{"formula": "ScLuS2O6ClF", "sg": "Pm", "xc": "GGA-PBEsol", "total (electronic + ionic) dielectric constant": 9.9}
{"formula": "TaNaLi2S4", "sg": "P-42m", "case": "(001)-plane biaxial strain: +4.5%", "xc": "GGA-PBEsol", "total (electronic + ionic) dielectric constant": 3.8}
{"formula": "Tl3AsO4", "sg": "P63", "xc": "GGA-PBEsol", "total (electronic + ionic) dielectric constant": 13.2}
{"formula": "HfMgO3", "sg": "R32", "xc": "GGA-PBEsol", "total (electronic + ionic) dielectric constant": 17.4}
{"formula": "Ti2Ge5C7", "sg": "R3m", "case": "(0001)-plane biaxial strain: -2.4%", "xc": "r²SCAN", "total (electronic + ionic) dielectric constant": 15.0}
{"formula": "CdLiNaSiS2Se2", "sg": "P1", "xc": "r²SCAN", "total (electronic + ionic) dielectric constant": 7.6}
{"formula": "PbSn3Mo4O16", "sg": "R3", "xc": "GGA-PBEsol", "total (electronic + ionic) dielectric constant": 21.2}
{"formula": "HfSrO3", "sg": "Cmcm", "case": "(010)-plane biaxial strain: +1.5%", "xc": "r²SCAN", "total (electronic + ionic) dielectric constant": 45.9, "experiment": "unstrained HfSrO3 (Pnma): static permittivity = 31 (ceramic, at 1 MHz)"}
{"formula": "BaSiF6", "sg": "R-3m", "xc": "GGA-PBEsol", "total (electronic + ionic) dielectric constant": 8.7}
{"formula": "Mg3Zn5S7Se", "sg": "P3m1", "xc": "GGA-PBEsol", "total (electronic + ionic) dielectric constant": 8.3}
{"formula": "ZnS", "sg": "P63mc", "case": "+3% biaxial strain parallel to (0001), zero out-of-plane strain", "xc": "GGA-PBEsol", "total (electronic + ionic) dielectric constant": 9.8, "experiment": "unstrained ZnS (sphalerite, F-43m): static permittivity = 8.3 (at 10^12 Hz)"}
{"formula": "Bi2LaO4Br", "sg": "P4/mmm", "case": "under uniaxial strain of +0.8% in the [100] direction", "xc": "GGA-PBEsol", "total (electronic + ionic) dielectric constant": 32.9}
{"formula": "Mg3BeSeTe3", "sg": "Cm", "xc": "r²SCAN", "total (electronic + ionic) dielectric constant": 8.0}
{"formula": "TlPbGaF6", "sg": "P3", "xc": "GGA-PBEsol", "total (electronic + ionic) dielectric constant": 14.0}
{"formula": "ordered Mg0.5Cd0.5Se0.75Te0.25", "sg": "Pm", "xc": "r²SCAN", "total (electronic + ionic) dielectric constant": 8.4}
{"formula": "wolframite-type VInO4", "sg": "P2/c", "case": "(001)-plane biaxial strain: -3%", "xc": "GGA-PBEsol", "total (electronic + ionic) dielectric constant": 41.0}
{"formula": "ordered MgSe0.5Te0.5", "sg": "R-3m", "xc": "GGA-PBEsol", "total (electronic + ionic) dielectric constant": 20.5}
{"formula": "CuK4CsO2Se", "sg": "P4/mmm", "xc": "r2SCAN+D3(BJ)-ATM", "total (electronic + ionic) dielectric constant": 7.9}
{"formula": "Rb2H2S", "sg": "C2/c", "xc": "r²SCAN", "total (electronic + ionic) dielectric constant": 8.3}
{"formula": "ScCdAgSe3", "sg": "Cm", "xc": "GGA-PBEsol", "remark": "doubtful", "total (electronic + ionic) dielectric constant": 10.7}
{"formula": "VNa3O4", "sg": "I-42m", "xc": "LDA+U", "total (electronic + ionic) dielectric constant": 5.1}
{"formula": "ordered Sn0.25Ge0.5Si0.25O2", "sg": "P-4", "xc": "r2SCAN+D3(BJ)-ATM", "total (electronic + ionic) dielectric constant": 5.4}
{"formula": "BiLi2NaBr6", "sg": "R-3", "xc": "GGA-PBEsol", "total (electronic + ionic) dielectric constant": 10.3}
{"formula": "AlZn2AgS3O", "sg": "Cm", "xc": "GGA-PBEsol", "remark": "doubtful", "total (electronic + ionic) dielectric constant": 9.8}
{"formula": "YCuOSe", "sg": "P4/nmm", "case": "at 7.5 GPa", "xc": "GGA-PBEsol", "total (electronic + ionic) dielectric constant": 16.2}
{"formula": "PdSeO4", "sg": "C2/c", "case": "under uniaxial strain of +3.6% in the [100] direction", "xc": "GGA-PBEsol", "total (electronic + ionic) dielectric constant": 6.4}
{"formula": "TlKSeS", "sg": "Ima2", "case": "uniaxially strained by +2.25% along [010], zero transverse strain", "xc": "GGA-PBEsol", "remark": "doubtful", "total (electronic + ionic) dielectric constant": 12.8}
{"formula": "27R-SiC", "case": "(0001)-plane biaxial strain: -1.6%", "xc": "GGA-PBEsol", "total (electronic + ionic) dielectric constant": 10.5, "experiment": "unstrained SiC (hexagonal (α), P63mc): static permittivity = 10"}
{"formula": "AlYF6", "sg": "Fm-3m", "xc": "GGA-PBEsol", "total (electronic + ionic) dielectric constant": 5.4}
{"formula": "Rb2K2SeS", "sg": "Pmn21", "case": "+0.5% biaxial strain in the (010) plane", "xc": "GGA-PBEsol", "total (electronic + ionic) dielectric constant": 9.0}
{"formula": "CsClF6", "sg": "R-3", "case": "+1.6% biaxial strain parallel to (0001), zero out-of-plane strain", "xc": "GGA-PBEsol", "total (electronic + ionic) dielectric constant": 9.8}
{"formula": "La3Sr2BaN3O3", "sg": "Cm", "xc": "GGA-PBEsol", "remark": "doubtful: it relaxed to a cell whose proportions differ from the given one's by over 8%", "total (electronic + ionic) dielectric constant": 43.4}